{"formula": "the gas-phase dissociation InMe2(iBu) → InMe(iBu) + CH3", "xc": "CCSD(T)//ωB97X-D3(BJ)", "remark": "not checked against measurements", "D_0 [eV]": 2.72}
{"formula": "CoSi2", "sg": "Fm-3m", "case": "random distribution of In on the Si sublattice, c = 2.9/100 per lattice site, or 4% relative to Si sites only", "xc": "r2SCAN on PBEsol geometries", "approx. Co share of PDOS(E_F) [%]": 76, "approx. Si share of PDOS(E_F) [%]": 20, "approx. In share of PDOS(E_F) [%]": 4}
{"formula": "homogeneous gas-phase protolytic reaction between ReCl5 and HI producing ReCl4I and HCl", "xc": "transition-state theory with Eckart tunneling on ωB97M-V//ωB97X-D3(BJ) (ωB97X-V for some structures)", "remark": "this method missed its lab check on rates; strong spin-orbit coupling is left out", "log10 of the high-pressure-limit rate constant (cm³ molecule⁻¹ s⁻¹) at 100 °C": -17.0, "log10 of the high-pressure-limit rate constant (cm³ molecule⁻¹ s⁻¹) at 200 °C": -16.2, "log10 of the high-pressure-limit rate constant (cm³ molecule⁻¹ s⁻¹) at 300 °C": -15.6, "log10 of the high-pressure-limit rate constant (cm³ molecule⁻¹ s⁻¹) at 400 °C": -15.1}
{"formula": "TiSi2", "sg": "Cmcm", "case": "B at a vacancy trap on the Si sublattice, the lowest of the inequivalent Si sites, B next to 2 Si and 6 Ti, including the vacancy's formation, B taken from α-rhombohedral B, removed Si referred to the pure element", "xc": "r2SCAN+rVV10 on rescaled r2SCAN geometries", "remark": "not checked against measurements", "energy of solution ΔE_sol (ZPE not included) [eV]": 0.35}
{"formula": "β-Si3N4(0001) surface with 6.0 NH2/nm² and 6.0 NH/nm²", "case": "one impact of a neutral 25 eV Ar atom, incident along the normal, aimed at a point 0.1 Å from the highest Si atom, on a line that passes 0.52 Å from H 0.9 Å above the top and 0.98 Å from N at the top, slab at 0 K", "xc": "RPBE on r2SCAN geometries", "remark": "not checked against measurements; one trajectory, not a mean", "net energy change of the relaxed slab plus any departed species at rest, relative to the pristine slab and the free projectile [eV]": 1.41}
{"formula": "TiC", "sg": "Fm-3m", "case": "Re interstitial", "xc": "RPBE on r2SCAN geometries", "remark": "not checked against measurements; it pushes an atom of Ti off its site", "solution energy of Re relative to bulk Re [eV]": 8.58}
{"formula": "In substituting for Al near the a-Al2O3/a-InGa3Zn2O8 interface", "case": "z = 2.3 Å into a-Al2O3 (z = 0 at interface 2), bonding neighbors: 4 O", "xc": "r2SCAN", "remark": "one site in one model; shallow levels aren't counted", "energetically favored charge state with the Fermi level at the top of the valence band of amorphous InGa3Zn2O8 [e]": 2, "defect charge state with the Fermi level at the conduction band edge of amorphous InGa3Zn2O8 [e]": 0.00}
{"formula": "bare Ru(0001)", "case": "band of the antisymmetric C-H stretch of CH3 bonded to two Ru (one mode per cell) at the reacting site after the step AlMe3 → AlMe2* + Me*, 1.0 nm² cell", "xc": "r2SCAN+rVV10", "remark": "the product may have lower forms", "average bond length for the stretching mode [Å]": 1.097, "bond-projected interatomic force constant in Cartesian coordinates [eV/Å²]": 29.1}
{"formula": "tetragonal (P42/nmc) Hf0.5Zr0.5O2 with Mg on 6.25% of the cation sites and compensating vacancies on 3.12% of the O sites", "case": "clamped to the polar phase's (111) plane at -2% biaxial strain, in its own lowest orientation, one quasi-random Hf15Zr15Mg2O62 cell", "xc": "r2SCAN+rVV10", "remark": "the tetragonal cell is distorted, and is tetragonal only on average", "average dynamical charge of Mg, Born (transverse) [e]": 2.27, "average dynamical charge of Hf, Born (transverse) [e]": 5.16, "average dynamical charge of Zr, Born (transverse) [e]": 5.25, "average dynamical charge of O, Born (transverse) [e]": -2.59}
{"formula": "vapor-phase conversion of RuCl4 and Zn(C2H5)2 into Ru(C2H5)Cl3 and Zn(C2H5)Cl by exchange of ligands", "xc": "PBE0-D3(BJ) on a saddle from the learned potential OrbMol-v2", "remark": "not checked against measurements; DFT didn't confirm this saddle; a ground state's spin is unsure", "singlet transition-state energy without ZPE relative to the free reactants [kJ mol⁻¹]": -22.3}
{"formula": "a Si dangling bond (backed by three C) with added CH3 near the interface of SiO2 on the polar faces of 4H-SiC", "case": "0.8 Å into the 4H-SiC from interface 1, the Si face, (0001), of 4H-SiC against SiO2", "xc": "r2SCAN", "remark": "one site in one model; shallow levels aren't counted; a lower structure may be missing; its depth differs with its charge", "lowest-energy charge state throughout the 4H-SiC gap [e]": 0.00}
{"formula": "RhAl", "sg": "Pm-3m", "case": "vacancy-mediated migration of Mn, Al-site substitutional–vacancy pair, vacancy also on the Al site", "xc": "PBEsol on r2SCAN geometries", "remark": "not checked against measurements; activation energies built on it missed their lab check", "migration barrier in all three dimensions [eV]": 2.70, "maximum saddle-point energy of the dopant-moving jumps, with the lowest dopant–vacancy pair as zero [eV]": 2.70}